| crystal | symmetry | theory | mass density [g/cm3] | average nearest-neighbor distance [angstrom] | lattice parameter a [angstrom] | b-axis lattice constant [angstrom] | c [angstrom] | mean distance d<sub>avg</sub> of the 12 nearest atoms from the Pb site [angstrom] |
|---|---|---|---|---|---|---|---|---|
| Au3Pb | Pmmn | r²SCAN | 15.57 | 2.879 | 4.596 | 5.744 | 6.450 | 3.279 |